Simulation summary

ωB97X-D3(BJ) predicts that gaseous AlCpH (name: (cyclopentadienyl)hydridoaluminium) has a shortest Al–C bond length (central atom to ligand) of 2.223 Å, a longest Al–C distance from the central atom to a ligand of 2.392 Å, an Al–H interatomic distance (central atom to ligand) of 1.628 Å and a Cnt–Al–H angle (Cnt = cyclopentadienyl centroid) of 128 degrees.
ωB97X-D3(BJ) predicts that gaseous AlMe(vinyl) (name: methyl(vinyl)aluminium) has a shortest Al–C bond length (central atom to ligand) of 1.962 Å, a longest Al–C distance from the central atom to a ligand of 1.971 Å and an angle between two Al–C bonds of 116 degrees.
PBE0-D3(BJ) predicts that gaseous AlMe2(tBu) has a shortest Al-C distance, centre to ligand of 1.959 Å, a longest Al-C bond length, centre to ligand of 1.984 Å, an IAO net atomic charge on the central aluminum atom of 1.14 e and an atoms-in-molecules (AIM) charge of the central Al atom of 2.28 e.
ωB97X-D3(BJ) gives gaseous AlMe3(OMe2)⁻ (doublet, in loosely held pieces, anion of: (dimethyl ether)trimethylaluminium) an Al-C distance (min.) of 2.009 Å and an Al–O distance of 1.795 Å.
ωB97X-D3(BJ) predicts that gaseous Al(allyl)2⁺ (singlet, cation of: bis(allyl)aluminium) has a shortest Al–C bond length (central atom to ligand) of 1.936 Å, a longest Al–C distance from the central atom to a ligand of 2.265 Å and an allyl-Al-allyl angle of 144 degrees.
PBE0-D3(BJ) predicts that gaseous Al(allyl)Cl2 has a shortest Al-C distance, centre to ligand of 1.943 Å, a longest Al-C bond length, centre to ligand of 2.737 Å, a distance from the central Al to the ligand Cl atom of 2.093 Å, an IAO net atomic charge on the central aluminum atom of 1.06 e and an atoms-in-molecules (AIM) charge of the central Al atom of 2.37 e.
ωB97X-D3(BJ) predicts that gaseous AlMe3(OH2) (name: aquatrimethylaluminium) has a shortest Al–C bond length (central atom to ligand) of 1.964 Å, a longest Al–C distance from the central atom to a ligand of 1.976 Å, an Al–O distance of 2.069 Å, an angle between two Al–C bonds of 118 degrees, a smallest C–Al–O bond angle of 96 degrees and a maximum C-Al-O angle of 102 degrees.
PBE0-D3(BJ) gives gaseous Al(N(CH3)2)2(MeCp) a shortest Al-C distance from centre to ligand of 2.189 Å, a longest Al-C bond length from the central atom to a ligand of 2.373 Å, a central Al to ligand N bond distance of 1.80 Å, a Knizia IAO charge on the central Al atom of 1.21 e and a QTAIM charge on the central Al atom of 2.44 e.
PBE0-D3(BJ) predicts that gaseous AlMe2Cl(C2H4) has a shortest Al-C distance, centre to ligand of 1.954 Å, a longest Al-C bond length, centre to ligand of 2.590 Å, a distance from the central Al to the ligand Cl atom of 2.144 Å, an IAO net atomic charge on the central aluminum atom of 1.06 e and an atoms-in-molecules (AIM) charge of the central Al atom of 2.33 e.
ωB97X-D3(BJ) gives gaseous AlMe2(CF3)⁺ (doublet, cation of: dimethyl(trifluoromethyl)aluminium) a shortest Al–C bond length (central atom to ligand) of 1.910 Å, a longest Al–C distance from the central atom to a ligand of 2.634 Å, a minimum C-Al-C angle of 97 degrees and a largest C–Al–C bond angle of 165 degrees.
PBE0-D3(BJ) predicts that gaseous Al(EtCp)Cl2 has a shortest Al-C distance from centre to ligand of 2.192 Å, a longest Al-C bond length from the central atom to a ligand of 2.234 Å, a central Al to ligand Cl bond distance of 2.12 Å, a Knizia IAO charge on the central Al atom of 1.09 e and a QTAIM charge on the central Al atom of 2.42 e.